Computed values

PBE gives Ge2Ga2O5 (P-3m1) a theoretical minimum direct energy gap of 0.944 eV.
SCAN gives Y3InN4 (I4/mmm) (remark: doubtful) a reciprocal of the direction-averaged inverse hole effective mass of 0.370 mₑ.
PET-MAD-S 1.6 (machine-learned potential) predicts that ordered GeS0.5Te0.5 (Pmmn) has an average volume per atom of 24.7 A^3/atom.
PBEsol predicts that a 2D sheet of carbon (biaxially strained in plane by -3%) (remark: doubtful) has a WF of 4.04 eV.